AlCu4 [R-3m, no. 166], applied [0001]–[11-20] shear of +1.8% / LAK / density of states within about 0.2 eV of the Fermi level 0.301 states/eV per atom
C6H4BBrO2 [C2/c], -1.5% biaxial strain in the (001) plane / TASK (remark: doubtful) / hole mass (harmonic mean over directions) 3.377 m_e
MgZrPt4Ga2 [Amm2], +2% biaxial strain in the (001) plane / r²SCAN / density of states within about 0.2 eV of the Fermi level 0.344 states/eV per atom / energy relative to the unstrained cell 8.171 meV/atom / mean in-plane stress, positive in tension 3.996 GPa
CdPd3 [Pm-3m, no. 221], using the Pd3In cell parameters / LAK (remark: doubtful) / mean Fermi velocity 3.219 10⁵ m/s
CoPt5 [Cmmm] / PBEsol / formation energy -0.05 eV per atom
CaSr2O2I2 [C2/m, no. 12] / MACE-MPA-0 (machine-learned potential) / volume 27.8 Å³ per atom
Al10Cu2Au3Pt [Amm2, no. 38] / EAM (force field) (remark: doubtful: it relaxed to a cell whose proportions differ from the given one's by over 8%) / shear modulus (Hill average) 34.55 GPa / Young's modulus (Hill average) 93.17 GPa / Poisson's ratio (Hill average) 0.348 / longitudinal speed of sound in a polycrystal 4.397 km/s / transverse speed of sound in a polycrystal 2.121 km/s / elastic Debye temperature 281.8 K
Ag2CdSnSe2Te2 [C2] / r²SCAN / volume 30.8 Å³ per atom
Tl4MnSnF12 [R-3m], +1% biaxial strain in the (0001) plane / PBEsol / volume 17.3 Å³ per atom
NbLi7 [Fm-3m] / HISS / calculated band gap 0.00 eV
stannite ZnCu2SiTe4, biaxial ε∥ = +1.6%, (001) plane / PBEsol / volume 26.3 Å³ per atom
Cu5Pt3 [Cmmm, no. 65] / PET-MAD-S 1.6 (machine-learned potential) / formation energy -0.16 eV per atom
monoclinic Ag2CO3, uniaxially strained by -0.75% along [100] / BEEF-vdW / mean electron effective mass 0.70 electron masses
C2H2N4O12 [P2_1/c, no. 14], (010) plane strained biaxially by +2.4%, remaining dimensions unchanged / rVV10 (remark: doubtful) / hole mass (harmonic mean over directions) 4.529 m_e
TiHf3P4 [P2/c, no. 13] / MACE-MPA-0 (machine-learned potential) (remark: without LO-TO splitting) / highest zone-center phonon frequency 347 cm⁻¹
CuBC4N4 [P-43m, no. 215], biaxial ε∥ = +2%, (110) plane / HSE06 / density 1.819 g/cm³ / mean distance to the nearest neighbour 1.280 Å / shortest distance from C to its first shell of neighbours 1.152 Å / longest distance from C to its first shell of neighbours 1.153 Å / strain normal to the (110) plane -2.791 % [experiment: unstrained CuBC4N4 (P-43m): density = 1.849 g/cm³ (from X-ray cell)]
Fe6ScGe4 [R-3m, no. 166], 120° spin structure / PBEsol / density of states within about 0.4 eV of the Fermi level 1.228 states/eV per atom / largest spin moment on one atom 1.423 μB / energy relative to the parallel start 157.6 meV per Fe atom
Pt3Sn2S5Se5 [P3m1, no. 156] / rev-vdW-DF2 / density of states within about 0.4 eV of the Fermi level 0.191 states/eV per atom
Pt2VHfSe8 [P2/m, no. 10], spin-unpolarized / r²SCAN+D3(BJ) / volume 22.3 Å³ per atom
Cu3AgCo [R3m, no. 160] / BEEF-vdW / formation energy 0.17 eV per atom
BiFeO4 [I4_1/a, no. 88], 6 GPa / HSE12 (remark: doubtful: the result may owe much to the strain of another method's geometry) / largest spin moment on one atom 3.167 μB
CoTi3Hf3SeS [P-6, no. 174], (0001) plane strained biaxially by +1.6%, remaining dimensions unchanged / r²SCAN+SOC / density of states within about 0.2 eV of the Fermi level 0.572 states/eV per atom / energy relative to the unstrained cell 8.778 meV/atom / mean in-plane stress, positive in tension 4.954 GPa
MoWGe4 [Cmmm] / WC / density of states within about 0.2 eV of the Fermi level 0.260 states/eV per atom
V2CO [P6_3/mmc, no. 194] / HSE06 / density of states within about 0.2 eV of the Fermi level 0.333 states/eV per atom